At the HSE06 ΔSCF on r2SCAN geometries level, interstitial Ir in alpha-Al2O3 [R-3c] (charge +1, atom: Ir with 6 O at 2.01 to 2.54 Å and 2 Al at 2.20 to 2.36 Å, part of the defect) (remark: such values missed their lab check, which had only other elements; the frozen core may make Ir's shifts too large) shows a core-level Ir 4f binding-energy shift (relative to Ir on Al's site at charge 0) of -1.61 eV.